compound	space group	system	theory	remark	log10 of the equilibrium pairing constant (the pairs' concentration over the product of the lone atoms', all per host atom, in dilute solution at 100 °C)	log10 of the equilibrium pairing constant (the pairs' concentration over the product of the lone atoms', all per host atom, in dilute solution at 400 °C)
Cu	Fm-3m	pair of substitutional Al and Ti atoms on the Cu sublattice, 108-site supercell	PBEsol on rescaled r²SCAN geometries	not checked against measurements; only an order of magnitude, with no vibrational entropy	1.6	1.5